Computed values

compound, symmetry, functional, result
Ru3Rh13, No. 38, DFT (r2SCAN), mean Bader charge (Ru) 0.20 e; mean Bader charge (Rh) -0.05 e
TiMn3Ir2Al2, No. 115, DFT (r2SCAN), resistivity times mean free path along worst axis 135 ×10⁻¹⁶ Ω m²
DyUSe4, No. 12, r2SCAN+rVV10, hole mass (at 5° from c) 0.55 m_e; hole mass (along b) 1.8 m_e; hole mass (at 5° from the normal to the bc plane) 2.8 m_e
Sc2MgRh5Si2, P4/mbm, DFT (r2SCAN), energy of formation -0.98 eV per atom
CaMgPdGe2, No. 119, DFT (r2SCAN), shear modulus 44.6 GPa; Young's modulus 112 GPa; Poisson ratio 0.26; density 5.38 g/cm³; hydrostatic bulk modulus 76.6 GPa; universal anisotropy index 0.13
BaSrRhP, No. 38, r2SCAN+rVV10, mean Bader charge (Ba) 1.09 e; mean Bader charge (Sr) 1.32 e; mean Bader charge (Rh) -1.05 e; mean Bader charge (P) -1.37 e
C16H13NO, No. 2, hybrid DFT (HSE06), calculated least direct gap 2.64 eV; calculated band gap with spin-orbit coupling 2.48 eV
Cd2ZnPuO6, No. 146, r2SCAN shifted to the HSE06 gap, refractive index at 589 nm (across c) 2.40; refractive index at 589 nm (along c) 2.31